crystal, system, method, result
third transition state in the aqueous oxidation of the Si-Si bond of SiF3-SiH2F (a cluster model of silicon) by HO2⁻, "3 further explicit waters, etchant at 1 mol/L, multistep oxidation; at this point: Si-O forms, Si-Si breaks, O-O breaks and H transfer", B3LYP-D4/C-PCM, Si-Si distance (bond to the leaving group) 2.534 Å; magnitude of the imaginary frequency 390 cm-1; Si-O distance (forming bond) 2.279 Å; angle between the forming bond and the bond to the leaving group 41 degrees
aqueous Si(OH)3-SiH2F, before any attack on the bond shown by the dash, B3LYP-D4/C-PCM, Si-Si distance (bond to the leaving group) 2.346 Å
the first transition state in the aqueous cleavage of the Si-Si bond of SiH(SiH3)2-SiH3 (a cluster model of silicon) by HF2⁻, "2 further explicit waters, etchant at 1 mol/L, associative path; at this point: Si-F forms", B3LYP-D4/C-PCM, Si-Si distance (bond to the leaving group) 2.407 Å; magnitude of the imaginary frequency 107 cm-1; Si-F distance (forming bond) 2.239 Å; angle between the forming bond and the bond to the leaving group 177 degrees
second transition state in the aqueous cleavage of the Si-Si bond of SiH(SiH₃)₂-SiH₃ (a cluster model of silicon) by OH⁻, "6 further explicit waters, etchant at 1 mol/L, associative path; at this point: Si-Si breaks", B3LYP-D4/C-PCM, Si-Si distance (bond to the leaving group) 3.057 Å; magnitude of the imaginary frequency 71 cm-1